Simulation summary

compound; system; theory; remark; result
reaction Al(CH3)2Cl* → Al(CH3)Cl* + CH3* on Al-terminated γ-TiAl(110) precovered with 6.6 I per nm²; simulation cell of 1.37 nm² in the surface plane; harmonic transition-state theory on optB88-vdW//rev-vdW-DF2; "the same calculation in rev-vdW-DF2 missed its lab check on clean surfaces' barriers; the saddle has no imaginary mode on a rigid slab; the surface itself rearranges; the layer rearranges into a higher form than its reference, and a lower one may exist; may include a further rebuilding of the surface; may be too fast, as any rise to the separated fragments isn't counted"; log10 of the reaction probability per collision from the gas (300 °C, if the layer doesn't block it) -20.3
the reaction NH3* → NH2* + H* on Rh(111) precovered with 3.0 PF3 per nm²; 1.01 nm² cell; harmonic transition-state theory on r2SCAN+rVV10//rev-vdW-DF2; "the same calculation in rev-vdW-DF2 missed its lab check on clean surfaces' barriers; any barrier to entering the layer is left out; the slab's lower magnetic state isn't used"; log10 of the reaction probability per collision from the gas (300 °C, if the layer doesn't block it) -3.0
reaction Mo(PhMe)2* → Mo(PhMe)* + PhMe* on Mo(110) precovered with 9.1 NH per nm²; simulation cell of 1.75 nm² in the surface plane; harmonic transition-state theory on r2SCAN+rVV10//rev-vdW-DF2; "the same calculation in rev-vdW-DF2 missed its lab check on clean surfaces' barriers; the layer has a lower arrangement that the search missed; the path may rise further; any barrier to entering the layer is left out; only an estimate, as no saddle converged; may be too fast, as any rise to the separated fragments isn't counted"; log10 of the reaction probability per collision from the gas (300 °C, if the layer doesn't block it) -0.5
the reaction Ir(CH2CHCHCH2)(Cp)* → Ir(CH2CHCHCH2)* + (Cp)* on Ir(111) precovered with 1.9 (Cp) per nm²; 1.61 nm² cell; harmonic transition-state theory on r2SCAN+rVV10//rev-vdW-DF2; "the same calculation in rev-vdW-DF2 missed its lab check on clean surfaces' barriers; the layer has a lower arrangement that the search missed; any barrier to entering the layer is left out; DFT didn't follow the whole path; may be too fast, as any rise to the separated fragments isn't counted"; log10 of the reaction probability per collision from the gas (300 °C, if the layer doesn't block it) -4.0
the reaction Ru(PhEt)(chd)* → Ru(PhEt)* + chd* on Ru(10-15) precovered with 5.9 NH per nm²; 1.69 nm² cell, PhEt: ethylbenzene, chd: 1,3-cyclohexadiene; harmonic transition-state theory on rev-vdW-DF2; "this method missed its lab check on clean surfaces' barriers; the layer rearranges into a higher form than its reference, and a lower one may exist; the search may have missed a lower arrangement of the layer; no saddle, as the path falls straight to the products; may be too fast, as any rise to the separated fragments isn't counted"; log10 of the reaction probability per collision from the gas (300 °C, if the layer doesn't block it) 0.0
decomposition of WOF₄* to WOF₃* + F* over silicon-terminated tetragonal WSi₂(112) with preadsorbed oxygen (12.1 atoms/nm²); simulation cell of 1.24 nm² in the surface plane; harmonic transition-state theory on r2SCAN+rVV10//rev-vdW-DF2; "the same calculation in rev-vdW-DF2 missed its lab check on clean surfaces' barriers; the barrier may be too high, as the path starts above the reactants' lowest state; the surface itself rearranges; the layer rearranges into a higher form than its reference, and a lower one may exist; may include a further rebuilding of the surface; DFT didn't follow the whole path; an earlier saddle may be higher"; log10 of the reaction probability per collision from the gas (300 °C, if the layer doesn't block it) 0.0
SiH₂Cl₂* dissociation into SiHCl₂* and H* on Si-terminated Mo₃Si(110) with 17.0 preadsorbed O atoms per nm²; simulation cell of 1.35 nm² in the surface plane; harmonic transition-state theory on r2SCAN+rVV10//rev-vdW-DF2; "the same calculation in rev-vdW-DF2 missed its lab check on clean surfaces' barriers; the layer has a lower arrangement that the search missed; the barrier may be too high, as the path starts above the reactants' lowest state; the surface itself rearranges; counts from the reactant's rearranged layer; the top may be too high, as its layer is in a higher form than the reactant's; the search may have missed a lower arrangement of the layer; may include a further rebuilding of the surface"; log10 of the reaction probability per collision from the gas (300 °C, if the layer doesn't block it) -57.1
reaction Cu(P(CH3)3)(Cp)* → Cu(Cp)* + P(CH3)3* on Al-terminated θ-CuAl2(001) precovered with 2.7 CH3CH(CH2)CH3 per nm²; simulation cell of 1.83 nm² in the surface plane; harmonic transition-state theory on optB88-vdW//rev-vdW-DF2; "the same calculation in rev-vdW-DF2 missed its lab check on clean surfaces' barriers; the surface itself rearranges; the layer rearranges into a higher form than its reference, and a lower one may exist; the search may have missed a lower arrangement of the layer; may be too fast, as any rise to the separated fragments isn't counted"; log10 of the reaction probability per collision from the gas (300 °C, if the layer doesn't block it) 0.0
the reaction Co(CO)3(NO)* → Co(CO)3* + NO* on Co/Si-terminated CoSi(100) precovered with 5.1 CH3 per nm²; 1.17 nm² cell; harmonic transition-state theory on optB88-vdW//rev-vdW-DF2; "the same calculation in rev-vdW-DF2 missed its lab check on clean surfaces' barriers; the barrier may be too high, as the path starts above the reactants' lowest state; the saddle has no imaginary mode on a rigid slab; the surface itself rearranges; the layer rearranges into a higher form than its reference, and a lower one may exist; any barrier to entering the layer is left out; may be too fast, as any rise to the separated fragments isn't counted; further bonds break past the saddle"; log10 of the reaction probability per collision from the gas (300 °C, if the layer doesn't block it) 0.0
the reaction TiCpCl3* → TiCl3* + (Cp)* on Si-terminated C54-TiSi2(111) precovered with 3.7 N(CH3)2 per nm²; 1.36 nm² cell; harmonic transition-state theory on RPBE//rev-vdW-DF2; "the surface itself rearranges; the layer rearranges into a higher form than its reference, and a lower one may exist; a lower path may have been missed; only an estimate, as no saddle converged; may be too fast, as any rise to the separated fragments isn't counted"; log10 of the reaction probability per collision from the gas (300 °C, if the layer doesn't block it) -41.3
surface reaction Si₃H₈* → SiH₃SiH₂SiH₂* + H* on silicon-terminated TaSi₂(101̄2) precovered with 7.9 CH₃O/nm²; simulation cell of 1.53 nm² in the surface plane; harmonic transition-state theory on rev-vdW-DF2; "this method missed its lab check on clean surfaces' barriers; the layer has a lower arrangement that the search missed; the surface itself rearranges; counts from the reactant's rearranged layer; the top may be too high, as its layer is in a higher form than the reactant's; the search may have missed a lower arrangement of the layer; may include a further rebuilding of the surface; getting through the layer probably has a higher barrier"; log10 of the reaction probability per collision from the gas (300 °C, if the layer doesn't block it) -12.8
reaction NiCp(NO)* → Ni(Cp)* + NO* on Al/Ni-terminated NiAl(110) precovered with 22.4 Ni per nm²; simulation cell of 0.94 nm² in the surface plane; harmonic transition-state theory on rev-vdW-DF2; "this method missed its lab check on clean surfaces' barriers; the surface itself rearranges; the layer rearranges into a higher form than its reference, and a lower one may exist; may be too fast, as any rise to the separated fragments isn't counted"; log10 of the reaction probability per collision from the gas (300 °C) 0.0
the reaction SiHCl3* → SiHCl2* + Cl* on Ru/Si-terminated CsCl-type RuSi(110) precovered with 16.5 Ru per nm²; 0.97 nm² cell; harmonic transition-state theory on rev-vdW-DF2; "this method missed its lab check on clean surfaces' barriers; the program warned about an electronic state; the saddle is mainly another motion than the bond's breaking; further bonds break past the saddle"; log10 of the reaction probability per collision from the gas (300 °C) 0.0
dissociation of adsorbed Si₃H₈ into adsorbed SiH₃SiHSiH₃ and H on PF₃-precovered Ni/Si-terminated NiSi(111) (2.6 PF₃/nm²); simulation cell of 1.16 nm² in the surface plane; harmonic transition-state theory on RPBE//rev-vdW-DF2; any barrier to entering the layer is left out; log10 of the reaction probability per collision from the gas (300 °C, if the layer doesn't block it) -15.5